Task: estimate the DFT (r2SCAN) result for the recoil ejection of Si(OH)2 from the surface of a-SiO<sub>2</sub> with 2.1 OSi(CH3)3 and 2.1 OH per nm² (T = 0 K, supercell area 1.45 nm², outward normal recoil of the whole Si(OH)<sub>2</sub> species, with its Si atom 4.83 Å deeper than the topmost atom and 2 Si–O bonds to the surface) (remark: a learned potential made the glass; on a coarse k-mesh that may miss the band edges).
Answer: theoretical initial band gap of the slab (before the kick) 5.70 eV